{"formula": "O-site vacancy in 1:1 Sn:Zn amorphous oxide (cation atomic ratio)", "case": "mean over 11 sites with 2 Sn + 1 Zn around the O site", "xc": "HSE06 hybrid DFT", "remark": "a learned potential made the glass; probably too shallow; leaves out levels buried in the valence band; some of its traps are shallow in r2SCAN, and may ionise in a larger cell", "filled Kohn-Sham defect level relative to the conduction band minimum (charge 0) [eV]": -1.34}